According to DD-PBE0 on HSE06 geometries, the O–Sc complex (O_N–Sc_Al) in AlN (charge 0, spin 1/2, about C1 symmetry, nucleus: N with 4 Al at 1.87 to 1.90 Å, 3.57 Å from the atom with the most spin) (remark: the sign means little, as η is near 1) has a quadrupolar coupling constant C_Q for nitrogen-14 of -0.18 MHz.
At the r2SCAN on HSE06 geometries level, a K-on-Ga substitution in GaN (charge -1, spin 1/2, about Cs symmetry, nucleus: N with 3 Ga at 1.94 to 1.96 Å and 1 K at 2.33 Å, with the most spin) shows a quadrupolar coupling constant C_Q for nitrogen-14 of 3.35 MHz and a spin-up minus spin-down electron count in the atom's Voronoi cell of 0.773 electrons.